Q: What does PBE+D3 give for neutral interstitial hydrogen (H_i) in cristobalite-type GeO2 in P41212, No. 92 (Ge-rich limit, 24-atom supercell) (remark: doubtful: it includes the strain energy of another functional's geometry)?
A: The E_form is 1.21 eV.

Task: estimate the DFT-r2SCAN result for Y3ScB8 in P6/mmm.
Answer: mean atomic volume 11.7 Å^3/atom

Q: What does PET-MAD-S 1.6 (machine-learned potential) give for SnTiS4 in C2/m, No. 12 (remark: doubtful: it includes the strain energy of another functional's geometry)?
A: The E_form is -0.98 eV/atom.

Task: estimate the HSE06@PBE result for a sheet of BiSbSe2Te.
Answer: electron affinity χ 4.38 eV

Task: estimate the DFT-PBEsol result for PdRh in R-3m, No. 166.
Answer: lattice parameter along the a axis 2.709 Å, c 26.45 Å, crystal density 12.41 g cm⁻³, mean nearest-neighbor separation 2.665 Å and minimum nearest-neighbour distance 2.621 Å

Task: estimate the DFT-HSE06 result for SnTiS3Se in P3m1, No. 156.
Answer: calculated width of the largest electronic gap close to EF 0.808 eV and calculated energy separation between the highest filled and lowest empty states 0.808 eV

Task: estimate the DFT-PBEsol result for a free-standing 2D crystal of PtSnTeSSe2.
Answer: calculated band gap Eg 0.92 eV

Task: estimate the rev-vdW-DF2 result for a free-standing 2D crystal of ZrTe5 in Cmcm, No. 63 (2-layer stack) (remark: doubtful).
Answer: energy of cleavage 0.27 J/m2

Task: estimate the r2SCAN+D3(BJ)-ATM result for TiPBr in P3m1, No. 156.
Answer: calculated smallest direct gap 1.520 eV

Q: What does DFT-PBEsol give for the (100) surface of VCoSi in Pnma (11.8 Å film)?
A: The work function is 4.91 eV.

Q: What does MACE-MPA-0 (machine-learned potential) give for LaNO4 in I41/amd, No. 141 (remark: without LO-TO splitting)?
A: The top zone-centre optical mode is 801 cm-1.

Q: What does PET-OMat-S+D3(BJ) (machine-learned potential) give for neutral interstitial hydrogen (H_i) in GaIn3Se3S in P3m1, No. 156 (32-atom supercell, elemental reference states)?
A: The E_form is 0.75 eV.

Q: What does DFT-r2SCAN give for the (100) surface plane of AlFe2B2 MAB phase (d_slab = 8.7 Å)?
A: The D(E) averaged from about 0.2 eV below to about 0.2 eV above EF is 0.486 states/eV per atom, the spin polarization around the Fermi energy is -10.70 % and the maximum local spin moment is 1.931 μB.

Task: estimate the RPBE result for ZnSn2MgO4 in P4/mmm, No. 123.
Answer: D(E) averaged from about 0.4 eV below to about 0.4 eV above EF 0.148 states/eV per atom

Q: What does DFT-PBEsol give for a neutral vacancy on the aluminum sublattice (V_Al) (site 4 of 4) in Al9WTi2 in P4/mmm, No. 123 (24-atom supercell, elemental reference states)?
A: The E_form is 1.47 eV.

Q: What does PBE+D3(BJ) give for SbInSe2Te in Cm?
A: The mean atomic volume is 27.2 Å^3/atom.